{"compound": "monoclinic CoNiSi₂ (001) surface", "space_group": "#4", "system": "film thickness 8.8 Å", "method": "PBEsol", "surface energy [J/m2]": 1.55}
{"compound": "monoclinic Mg₂HgSe₃ (010) surface", "space_group": "#9", "system": "film thickness 12.7 Å", "method": "HSE06", "surface energy [J/m2]": 0.32}
{"compound": "hexagonal ScAl₂ (112̄0) surface", "space_group": "#191", "system": "film thickness 6.7 Å", "method": "r²SCAN", "surface energy [J/m2]": 1.40}
{"compound": "Sc4RuPd3", "space_group": "P4/mmm", "system": "(110) surface, 4.5 Å film", "method": "HSE06", "remark": "doubtful: it includes the strain energy of another functional's geometry", "surface energy [J/m2]": 1.47}
{"compound": "orthorhombic Nb₃MoCN₂ (100) surface", "space_group": "#71", "system": "film thickness 6.5 Å", "method": "r²SCAN", "surface energy [J/m2]": 1.81}
{"compound": "BaCu", "space_group": "R-3m", "system": "(11-20) surface, 6.6 Å film", "method": "SevenNet-l3i5 (machine-learned potential)", "surface energy [J/m2]": 0.32}
{"compound": "monoclinic Sr₄Sn₂Bi₅ (100) surface", "space_group": "#10", "system": "film thickness 16.0 Å", "method": "PBEsol", "surface energy [J/m2]": 0.60}
{"compound": "tetragonal MgPtIn₄ (100) surface", "space_group": "#140", "system": "film thickness 6.9 Å", "method": "vdW-DF2", "remark": "doubtful: it includes the strain energy of another functional's geometry", "surface energy [J/m2]": 0.30}